First-principles data

Crystal  Symmetry  Method  Result
Ba3CaFe2O9  P63/mmc  r2SCAN+U  bulk/shear modulus ratio 1.93; vl 5.75 km s⁻¹; shear sound velocity 3.18 km s⁻¹; vm 3.55 km s⁻¹; Debye characteristic temperature 440 K; glass limit of κ_lat 1.2 W/mK
ordered Rb1.5Na0.5CuCl4  C2/m  r2SCAN+rVV10 shifted to the HSE06 gap  computed optical absorption onset relative to Eg 0.01 eV; direct absorption onset at α = 10 μm⁻¹ 2.39 eV; 589 nm absorption coefficient due to k-conserving transitions 0.00 per μm; maximum theoretical PV efficiency for a 0.5-micrometer-thick absorber (direct absorption only) 14.0 %
CaCF  C2/m  r2SCAN meta-GGA  occupation n_2p per C atom 3.1; occupied C 2p band center relative to the valence band maximum -1.35 eV; occupation n_2p per F atom 5.8; occupied F 2p band center relative to the valence band maximum -4.38 eV
CaRhBN  P4/nmm  r2SCAN meta-GGA  Ca 3d PDOS at EF (states/eV/Ca atom) 0.036; Rh 4d PDOS at EF (states/eV/Rh atom) 0.67; B 2p PDOS at EF (states/eV/B atom) 0.074; N 2p PDOS at EF (states/eV/N atom) 0.071